DFT results

formula & space group & case & theory & result \\
\hline
GaAlSSe$_{2}$ & No. 9 & - & HSE06 hybrid DFT & lattice constant a 6.623 Å; lattice constant b 11.69 Å; lattice constant c 6.673 Å; density 3.891 g/cm³; mean distance to the nearest neighbour 2.291 Å; β of the conventional cell 108.6 ° \\
RbCrF$_{6}$ & No. 148 & (0001)-plane biaxial strain: -2.4% & r2SCAN meta-GGA & lattice constant a 7.278 Å; lattice constant c 7.518 Å; density 3.632 g/cm³; mean distance to the nearest neighbour 1.904 Å; shortest distance from F to its first shell of neighbours 1.767 Å; longest distance from F to its first shell of neighbours 1.767 Å \\
Ta2Pd & P4/nmm & - & r2SCAN meta-GGA & lattice constant a 3.294 Å; lattice constant c 9.350 Å; density 15.33 g/cm³; mean distance to the nearest neighbour 2.747 Å; shortest distance from Pd to another atom 2.711 Å \\
MgCdSn2P2As2 & P1 & - & HSE06 hybrid DFT & lattice constant a 6.019 Å; lattice constant b 6.019 Å; lattice constant c 7.226 Å; density 4.579 g/cm³; mean distance to the nearest neighbour 2.554 Å; shortest distance from Cd to its first shell of neighbours 2.578 Å \\
Cd4Zn2Se2Te3S & P1 & -1% biaxial strain in the (100) plane & HSE06 hybrid DFT & lattice constant a 7.143 Å; lattice constant b 7.453 Å; lattice constant c 7.455 Å; density 5.543 g/cm³; mean distance to the nearest neighbour 2.531 Å; shortest distance from Zn to its first shell of neighbours 2.360 Å \\
TaNbRu$_{3}$ & No. 63 & - & r2SCAN meta-GGA & lattice constant a 4.485 Å; lattice constant b 15.53 Å; lattice constant c 4.486 Å; density 12.27 g/cm³; mean distance to the nearest neighbour 2.617 Å \\
SnSi$_{6}$C & No. 6 & - & r2SCAN meta-GGA & lattice constant a 6.132 Å; lattice constant b 3.687 Å; lattice constant c 6.582 Å; density 3.339 g/cm³; mean distance to the nearest neighbour 2.167 Å; β of the conventional cell 90.15 ° \\
SrLaCo & No. 63 & - & DFT (PBEsol) & lattice constant a 3.913 Å; lattice constant b 23.83 Å; lattice constant c 3.933 Å; density 5.170 g/cm³; mean distance to the nearest neighbour 3.003 Å \\